Calculated properties

Compound, Symmetry, Case, Method, Result
intermetallic FeNi₅(110) surface, P4/mmm, film 3.5 angstroms in thickness, r²SCAN+rVV10, surface energy 2.76 J/m2
lanthanum zirconium silicide LaZr₇Si₄, Immm, close dopant pair, r²SCAN+SOC, density of states within about 0.4 eV of the Fermi level 0.704 states/eV per atom; interaction energy of the pair (negative for attraction) -0.235 eV
BeZnSeTe, R3m, "P substituting for Se, 1 in 7", r2SCAN, lattice constant a 3.986 Å; lattice constant c 19.58 Å; mean distance from the doped site to its 4 nearest neighbours 2.248 Å; change in volume per atom -0.938 %
intermetallic Au₂AgZn, -, "thin film exposing the (110) face, ~10 Å thick, outermost Ag replaced by Cd", HSE06, theoretical band gap 0.00 eV
intermetallic Ir₄Ni, I4/m, -, PET-OMat-S (machine-learned potential), bulk modulus 303 GPa
magnesium rhodium carbide Mg₂Rh₆C, Fm3̄m, "(111) surface, film 13.6 angstroms in thickness", vdW-DF2, theoretical band gap 0.00 eV
cesium sodium scandium hydride Cs₂NaScH₆, Fm3̄m, "(110) surface, film 12.5 angstroms in thickness", HLE17, ionization potential 6.20 eV
Ca₄Pt₄SiGe₃, R3, -, PBEsol, longitudinal speed of sound in a polycrystal 3.599 km/s; transverse speed of sound in a polycrystal 1.234 km/s; elastic Debye temperature 149.6 K